With r2SCAN, we obtain for tetragonal Ti2NiSi2 [P4/mbm, #127] a bulk modulus K of 171 GPa.

With r2SCAN, we obtain for IrPdCo2Si2 [P4mm] a bulk modulus K of 221 GPa.

With PET-MAD-S 1.6 (machine-learned potential), we obtain for monoclinic Ti4NbMoSi2 [Pm, #6] a bulk modulus K of 143 GPa.

Calculations on rhombohedral NaAg3ZrSe3S [R3m, #160] with PBEsol yield a bulk modulus K of 36 GPa.

Calculations on tetragonal Zr3RuLi2 [P4/mmm, #123] with HSE06 yield a bulk modulus K of 87 GPa.

Calculations on tetragonal IrPdZnSn [I-4m2, #119] with SevenNet-0 (machine-learned potential) yield a bulk modulus K of 156 GPa.

With MACE-MPA-0 (machine-learned potential), we obtain for Ti5WMn4 [P4/mmm] a bulk modulus K of 165 GPa.

Calculations on Al4ZrTi2O12 [R-3] with rigid-ion Morse (force field) yield a bulk modulus K of 254 GPa.

Calculations on monoclinic Pt4Ni5 [C2/m, #12] with PBEsol yield a bulk modulus K of 247 GPa.

Calculations on Rb2ZnGe [Cmcm] with PBEsol yield a bulk modulus K of 16 GPa.

With PET-OMAD-S (machine-learned potential), we obtain for hexagonal Hf2Al [P6_3/mmc, #194] a bulk modulus K of 109 GPa.

Calculations on monoclinic Mg3SeTe2 [Cc, #9] with PBEsol yield a bulk modulus K of 40 GPa.

Calculations on rhombohedral TiTa2NbMo4 [R-3m, #166] with PBEsol yield a bulk modulus K of 227 GPa.

With r2SCAN, we obtain for Co2Cu2Al [R-3m] a bulk modulus K of 186 GPa.

Calculations on tetragonal Sc3Ir2Ni [P4/mmm, #123] with PET-OMat-S (machine-learned potential) yield a bulk modulus K of 136 GPa.

Calculations on rhombohedral Ta2NbP3 [R32, #155] with PBEsol yield a bulk modulus K of 210 GPa.